First-principles data

At the rVV10 level, rhombohedral GeBiTe3 (R-3) (under uniaxial strain of +1.5% in the [1-100] direction) shows a theoretical Eg of 0.0 eV.

At the r2SCAN+rVV10 level, CaGa2S2Se2 (Cccm) shows a hole effective mass (harmonic mean over directions) of 0.670 m0.

According to r2SCAN+D3(BJ), 1T-hafnium diselenide (at 1 GPa) has a relative volume change of -2.943 %.

At the PBEsol level, cubic ZrAgSn (F-43m) shows an elastic modulus C44 of 41.77 GPa, a Drude plasma energy ħω_p averaged over directions of 4.048 eV, a (ρλ)_avg over directions of 14.16 10⁻¹⁶ Ω m², a VRH Poisson's ratio of 0.359, a polycrystalline P-wave velocity of 4.346 km/s and a polycrystalline transverse sound velocity of 2.040 km/s.

According to MS-PBEl, Na2CdTiO4 (I-4) has an effective mass of electrons of 0.66 m0.

At the r2SCAN+rVV10 level, trigonal YSbO2S (P3m1) shows a cell volume per atom of 17 Å3/atom.

According to OFR2, Pt4AgTiCu4 (Pmmm) has a density of states within about 0.2 eV of the Fermi energy of 0.504 states/eV per atom.

At the LDA level, rhombohedral ordered Ga0.4Sc0.6N (R3m) shows a hole effective mass (harmonic mean over directions) of 0.801 m0.

At the LDA (VWN) level, tetragonal ZrTiZnGa (I-4m2) shows a density of states within about 0.2 eV of the Fermi energy of 0.822 states/eV per atom and a mean Fermi speed of 3.111 10⁵ m/s.

According to HSE06+D3, CuAu-ordered copper aluminium diselenide (under uniaxial strain of +0.8% in the [110] direction) has a lattice parameter a of 3.892 Å, a c-axis length of 5.703 Å, a density of 4.776 g/cc, an avg. NN distance rNN of 2.458 Å, a minimum distance from Cu to its nearest neighbors of 2.458 Å and a longest Cu–X distance (X = first-shell neighbor) of 2.770 Å. In experiments on unstrained CuAlSe2 (chalcopyrite, I-42d), the density is 4.7 g/cm³.

At the PBEsol level, orthorhombic HfZr2Nb6Mo3 (Cmmm) shows a density of states within about 0.4 eV of the Fermi energy of 1.163 states/eV per atom, a polycrystalline shear modulus in the Voigt-Reuss-Hill approximation of 47.98 GPa, a polycrystalline Young's modulus (Hill) of 131.1 GPa, a highest zone-center phonon frequency of the computed cell of 234.9 cm⁻¹, a mixing energy relative to HfNb2Mo and ZrNb2Mo in the P4/mmm structure of 0.714 meV atom⁻¹ and a VRH Poisson's ratio of 0.366.

According to r2SCAN, orthorhombic PbGe2Si2 (Imm2) has a density of states within about 0.2 eV of the Fermi energy of 0.039 states/eV per atom.

At the PET-OMAD-S (machine-learned potential) level, orthorhombic scandium monogermanide (Cmcm) (+4.5% shear deformation between [001] and [100]) (remark: without LO-TO splitting) shows a highest phonon wavenumber at q = 0 (without LO–TO splitting) of 290 cm⁻¹.

According to r2SCAN, Ba2Mg3Ga (R-3m) has a cell volume per atom of 31 Å3/atom.

According to TM, Ag2ZnBr4 (I-4) (remark: doubtful: it relaxed to a cell whose proportions differ from the given one's by over 8%) has a cell volume per atom of 28 Å3/atom.

At the HSE06 level, rhombohedral W3Ta (R-3m) shows a cell volume per atom of 16 Å3/atom.

At the PET-OMAD-S (machine-learned potential) level, orthorhombic Ga3AlPAs3 (Pmm2) (+3% isotropic strain within the (001) plane) shows a cell volume per atom of 23 Å3/atom.

At the evGW0@r2SCAN level, orthorhombic lithium iodate (Pmn2_1) shows an optical absorption threshold at 10 per micron of 5.483 eV, a R(589 nm) of 10.11 %, an optical constant n at 589 nm of 1.932, an optical constant k at λ = 589 nm of 0.000, an optical constant n at 193 nm of 2.427 and an optical constant k at λ = 193 nm of 0.603. When LiIO3 (hexagonal, P63) is measured, the refractive index is 1.883 (at 633 nm).

According to HSE12s, tetragonal LaSc2Cu (P4mm) (in the unit cell of LaY2Cu) (remark: without LO-TO splitting) has a highest phonon wavenumber at q = 0 (without LO–TO splitting) of 158 cm⁻¹.

According to PBEsol, tetragonal RuPdGe2 (P4/mmm) has a lowest zone-center optical phonon frequency (negative if imaginary) of 69.47 cm⁻¹.

According to PET-OMat-S (machine-learned potential), monoclinic Cu2GeS3 (Cc) (-1.5% biaxial strain in the (001) plane) has a strain energy Es of 3.861 meV atom⁻¹ and an average of the two in-plane principal stresses (tension taken as positive) of -2.228 GPa.

At the r2SCAN+D3(BJ) level, γ-indium monoselenide (remark: without LO-TO splitting) shows a highest phonon wavenumber at q = 0 (without LO–TO splitting) of 228 cm⁻¹. Measurements on InSe (R3m) find a highest zone-centre phonon of 225 cm⁻¹ (γ (3R), single crystal, A1 nonpolar mode, Raman scattering).

At the r2SCAN level, monoclinic Y6AlGaSe4 (C2/m) (+1.5% isotropic strain within the (001) plane) shows a cell volume per atom of 25 Å3/atom.

At the PET-MAD-S 1.6+D3(BJ) (machine-learned potential) level, orthorhombic ordered Si0.5Ge0.5Cl2 (Pmn2_1) shows a cell volume per atom of 28 Å3/atom.